Calculated properties

crystal	case	method	remark	result
bare, distorted (100) surface of cubic TaN	surface Ta atom (bonded to 5 N, and to C of the adsorbate; 0.6 Å below the adsorbate-free surface's top heavy atom; one of 3 alike) beside intact adsorbed aniline, surface concentration Γ = 0.65 nm⁻²	RPBE ΔSCF on r²SCAN+rVV10 geometries	its lab check passed, but had no case like this; the thin slab distorts; the surface is metastable, as it has a lower form; the slab is probably too thin, so it may be 0.4 eV off	Ta 4f7/2 relative binding energy (substrate line set to zero) -0.19 eV
α-cristobalite SiO2 (101) with silanol number α_OH = 4.9 nm⁻² (single silanols)	Ta atom (bonded to 5 O, and to O of the surface) of intact adsorbed Ta(OEt)5, surface concentration Γ = 0.61 nm⁻²	HSE06 ΔSCF on r²SCAN+rVV10 geometries	not checked against measurements; less sure for a transition metal in a compound	core-level Ta 4f7/2 binding-energy shift (relative to Ta bonded to 5 O in gaseous Ta(OEt)5) 0.28 eV